With G0W0 from r²SCAN, we obtain for spinel CdY₂S₄ (Fd3̄m, #227) a lowest direct Eg^QP (G0W0 from r2SCAN) of 2.70 eV and a ΔEg (direct minus fundamental, G0W0 from r²SCAN) of 0.00 eV.
With r²SCAN+U fit to orders, we obtain for Cr₂Fe₄Ba₂O₁₁ (R3, #146) (transition: Néel) a T_N^MF (total-energy mapping) of 1244 K, a Weiss constant from a fit to ordered spin states of -1110 K, a spin-wave bandwidth (total-energy mapping method) of 148 meV and a spin-wave velocity vsw from exchange constants fitted to different magnetic orders of 29.8 km s⁻¹.
With DFT-r2SCAN, we obtain for SnZnAu₂Ac₂ (Pmma, #51) a mean atomic volume of 27 Å³ per atom.
Calculations on Ca2La2O3Te2 (I4/mmm) with DFT-HSE06 yield a calculated band gap of 2.9 eV.
Calculations on Al₃ErC₃ (P6₃/mmc, #194) with r²SCAN, harmonic yield a minimum optical phonon frequency at q = 0 (r2SCAN, imaginary given as negative) of 38 cm-1, a r2SCAN frequency of the highest-lying Γ phonon before the LO-TO correction of 848 cm-1, a r2SCAN frequency of the softest cell-doubling mode (imaginary shown as negative) of -95 cm-1, a r2SCAN imaginary soft-mode frequency (most negative value, 0 if none) of -95 cm-1 and an upper limit of the r2SCAN phonon spectrum of 858 cm-1.
Calculations on CuGd₂NaS₄ (Cmcm, #63) with DFT-PBE yield a highest magnetic moment on any atom of 6.87 μ_B, a magnetisation μ0M of 0.00 T and a lowest energy among non-FM spin configurations, referenced to FM of -7 meV per magnetic atom.
Calculations on Ti₆CSb₂N (Fm3̄m, #225) with DFT-PBE yield a shear modulus G of 23 GPa and an elastic modulus (E) of 66 GPa.
Calculations on S3Cl (P-1) with r²SCAN+D4 yield a crystal density of 2.10 g/cm3 and a decomposition energy (negative if stable) of 115 meV atom⁻¹.